First-principles data

When NH4AlF4 (space group No. 135) is calculated with hybrid DFT (HSE06), the clamped-ion dielectric permittivity ε(∞) is 2.03, the n is 1.42, the linear birefringence is 0.015, the sub-bandgap reflectance is 0.031 and the electronic polarizability volume is 4.84 Å³ per formula unit. As measured, NH4AlF4 (phase not stated) has a refractive index of 1.4 (at 589 nm).
When huntite-type DyAl3(BO3)4 is calculated with DFT (r2SCAN), the vibrational free energy at 50 K is 109 meV per atom, the vibrational free energy at 100 K is 108 meV per atom, the vibrational free energy at 200 K is 104 meV per atom, the vibrational free energy at 298 K is 94 meV per atom, the vibrational free energy at 600 K is 37 meV per atom and the vibrational free energy at 1000 K is -89 meV per atom.
When free holes in swedenborgite NaBe4SbO7 is calculated with r2SCAN + SOC, the 300 K Seebeck coefficient when doped to 1e+18 carriers per cubic centimeter is 769 μV K⁻¹, the 300 K Seebeck coefficient when doped to 1e+19 carriers per cubic centimeter is 571 μV K⁻¹, the 300 K Seebeck coefficient when doped to 1e+20 carriers per cubic centimeter is 373 μV K⁻¹ and the 300 K Seebeck coefficient when doped to 1e+21 carriers per cubic centimeter is 178 μV K⁻¹.
We ran r2SCAN + SOC on CB electrons in Cu2GaAlSe2S2 (space group No. 5) and found that its maximum power factor divided by relaxation time at room temperature with a Seebeck coefficient magnitude of at least 100 μV/K is 1.7 ×10¹⁰ W/(m K² s), its maximum power factor divided by relaxation time at 600 K with a Seebeck coefficient magnitude of at least 100 μV/K is 4.6 ×10¹⁰ W/(m K² s) and its maximum power factor divided by relaxation time at 900 K with a Seebeck coefficient magnitude of at least 100 μV/K is 15 ×10¹⁰ W/(m K² s).
When CB electrons in Te3SeO8 (space group No. 2) is calculated with r2SCAN + SOC, the 300 K Seebeck coefficient when doped to 1e+18 carriers per cubic centimeter is -583 μV K⁻¹, the 300 K Seebeck coefficient when doped to 1e+19 carriers per cubic centimeter is -386 μV K⁻¹, the 300 K Seebeck coefficient when doped to 1e+20 carriers per cubic centimeter is -198 μV K⁻¹ and the 300 K Seebeck coefficient when doped to 1e+21 carriers per cubic centimeter is -76 μV K⁻¹.
We ran HSE06 + SOC on CB electrons in BaVO2(PO4) (space group No. 14) (remark: The electrons are so heavy that they may hop rather than move in bands, which the calculation assumes) and found that its 600 K Seebeck coefficient when doped to 1e+18 carriers per cubic centimeter is -762 μV K⁻¹, its 600 K Seebeck coefficient when doped to 1e+19 carriers per cubic centimeter is -564 μV K⁻¹, its 600 K Seebeck coefficient when doped to 1e+20 carriers per cubic centimeter is -365 μV K⁻¹ and its 600 K Seebeck coefficient when doped to 1e+21 carriers per cubic centimeter is -162 μV K⁻¹.
We ran r2SCAN and r2SCAN+rVV10 on SnF4 (space group No. 139) and found that its clamped-ion dielectric permittivity ε(∞) is 2.37, its ionic dielectric constant ε_ion is 6.04, its n is 1.54, its linear birefringence is 0.007, its sub-bandgap reflectance is 0.045 and its electronic polarizability volume is 4.74 Å³ per formula unit.
We ran r2SCAN+U on VSiF6 (space group No. 148) (remark: without LO-TO splitting) and found that its highest optical phonon frequency at Γ is 710 1/cm.
We ran r2SCAN+U on Ba3FeSbO7 (space group No. 107) (at 600 K) and found that its lattice thermal conductivity (k_L) is 2.7 W m-1 K-1, its lattice contribution to thermal conductivity in the isotopically pure limit is 2.7 W m-1 K-1, its lattice thermal conductivity at a grain size of 100 nm is 2.2 W m-1 K-1, its phonon thermal diffusivity D_ph is 1.0 mm²/s, its constant-volume heat capacity is 2.61 MJ/(m³ K) and its anharmonic linewidth/frequency (heat-capacity-weighted, %) is 5.8.
When CB electrons in MgAs4 (space group No. 92) is calculated with HSE06 + SOC, the 900 K Seebeck coefficient when doped to 1e+18 carriers per cubic centimeter is -705 μV K⁻¹, the 900 K Seebeck coefficient when doped to 1e+19 carriers per cubic centimeter is -509 μV K⁻¹, the 900 K Seebeck coefficient when doped to 1e+20 carriers per cubic centimeter is -312 μV K⁻¹ and the 900 K Seebeck coefficient when doped to 1e+21 carriers per cubic centimeter is -137 μV K⁻¹.
We ran DFT (r2SCAN) on alpha-Zn3(BO3)(PO4) and found that its mean coefficient of linear thermal expansion at 100 K is 2.8 ppm/°C, its mean coefficient of linear thermal expansion at 200 K is 5.1 ppm/°C, its mean coefficient of linear thermal expansion at room temperature is 6.2 ppm/°C, its mean coefficient of linear thermal expansion at 400 K is 6.9 ppm/°C, its mean coefficient of linear thermal expansion at 500 K is 7.3 ppm/°C and its mean coefficient of linear thermal expansion at 700 K is 7.8 ppm/°C.
When InGeS3 (space group No. 12) is calculated with r2SCAN + SOC (remark: The undoped crystal's own electrons and holes change the coefficient by 10 μV/K or more up to 10¹⁹ per cm³ at 900 K, and the second set's often at heavier doping and lower temperature too. Those values hang on the gap, and on giving electrons and holes the same relaxation time. r2SCAN usually makes a gap too narrow. HSE06 gives these bands a gap of 1.41 eV), the 600 K intrinsic carrier concentration is 1.5e+16 cm⁻³ and the 900 K intrinsic carrier concentration is 5.9e+17 cm⁻³.
We ran r2SCAN+U on alpha′-NaV2O5 and found that its E_hull is 0.0 meV per atom and its density ρ is 3.49 g cm⁻³. In experiments on NaV2O5 (α', Pmn21), the density is 3.47 g/cm³ (X-ray density from lattice constants).
We ran DFT (r2SCAN) on AgZn2GaSe4 (space group I-42m) and found that its mean Ag on-site force constant is 56 N/m, its mean Zn on-site force constant is 90 N/m, its mean Ga on-site force constant is 157 N/m and its mean Se on-site force constant is 136 N/m.
When Rb2Be2Si2O7 (space group No. 34) is calculated with DFT (r2SCAN), the powder SHG coefficient is 0.10 pm/V, the max. d_SHG (all polarizations parallel) is 0.15 pm/V and the nonlinear optical Miller delta δ_M is 0.035 pm/V.
We ran r2SCAN+rVV10 and r2SCAN on Zn(NH3)CO3 (space group No. 33) and found that its maximum squared thickness-shear coupling factor is 6.0 %, its highest transverse thin-film piezoelectric coefficient e_31,f is 0.21 C/m² and its maximum piezoelectric energy-harvesting figure of merit (FOM) is 1.1 GPa.